DFT results

Calculations on ScVB4 (scandium vanadium boride) in #191 with r2SCAN yield a formation enthalpy of -0.9 eV atom⁻¹.